First-principles data

hexagonal NbFeAl (#189) | r²SCAN | average volume per atom 14.6 A^3/atom
tetragonal Hf2AgIn3 (#123) | r²SCAN | reflectance (λ = 450 nm) 54 % | reflectance (λ = 550 nm) 54 % | reflectance (λ = 633 nm) 56 % | reflectance (λ = 650 nm) 56 %